compound, system, theory, remark, "E_B, positive when bound, relative to interstitial H 4.1 Å deep in amorphous SiO2, E_F at the centre of the amorphous InGaZnO4 gap [eV]"
an O vacancy with added H near the interface of amorphous SiO2 on amorphous InGaZnO4, 1.5 Å into the amorphous SiO2 from interface 2, HSE06 hybrid DFT, "one site in one model; includes a wider rearrangement of the stack; an unsure charge correction; the passivant doesn't stay bonded at the defect; binding against interstitial H probably comes from the glass's unlike sites, not an attraction; not checked against measurements", 0.98